PBE gives Mn substituting for Sn (Mn(Sn)) in SnGe5 (space group No. 156) (1 in every 4 substituted) a net magnetic moment of the simulation cell (spin only) of 3.44 μB and a highest spin magnetic moment among all atomic sites of 3.288 μB. r2SCAN predicts that Sc substituting for Al in delafossite AgAlO2 (space group R-3m) (1 in 7) has a cell length a of 2.926 angstrom, a c-axis lattice parameter of 18.41 angstrom, a mean dopant-site bond length (CN = 6) of 2.083 angstrom and a change in average atomic volume of 3.402 %.